DFT results

Calculations on Ba3MoO6 (P21/c) with r2SCAN yield a density of 5.94 g/cm³, an energy above the convex hull of competing phases of 22 meV per atom and a cohesive energy of 5.65 eV/atom.